Calculated properties

[PBEsol ΔSCF on r2SCAN+rVV10 geometries] bare Pd(111), surface Pd atom (bonded to 12 Pd; 2.2 Å below the surface's top heavy atom; one of 16 alike): Pd 3d5/2 core-electron binding energy (CEBE) from E_F on a scale anchored to one measured line = 335.03 eV, E_B(Pd 3d5/2) − E_B(substrate Pd 3d5/2) = -0.06 eV